Computed values

SevenNet-0 (machine-learned potential) run on Hf2ZrTiSi4 [Pm, #6] finished: average volume per atom = 16.8 A^3/atom
r²SCAN run on MnIrPt2 [P4/mmm, #123] (remark: not the ground state) finished: DOS near EF (about ±0.4 eV) = 0.817 states/eV per atom, near-EF spin polarization = 34.95 %, GH = 124.5 GPa, Young's modulus E in the Hill approximation = 320.2 GPa, C11 = 363.9 GPa, C12 = 192.4 GPa
PET-OMat-S (machine-learned potential) run on HfRh2AsP [P-3m1, #164], m/n superlattice, m = 2, n = 2 finished: average volume per atom = 16.6 A^3/atom
GGA-PBEsol run on Mo3Mg [Pm-3n, #223] finished: DOS near EF (about ±0.4 eV) = 0.818 states/eV per atom
GGA-PBEsol run on ZnSnAsP [I212121], 1 + 1 superlattice finished: direction-averaged hole mass mh (harmonic mean) = 0.071 m_e
r²SCAN run on Nb2NiPt [Pmm2], 3 + 3 superlattice finished: ΔEf = -0.39 eV/atom
HISS run on Ba2Co3Rh3Pb4 [P6/mmm, #191], m/n superlattice, m = 2, n = 2 finished: total magnetic moment per atom = 0.55 μ_B/atom
r²SCAN50 run on LiCuSiS3 [P1, #1], m/n superlattice, m = 1, n = 1 finished: calculated VBM–CBM gap = 5.69 eV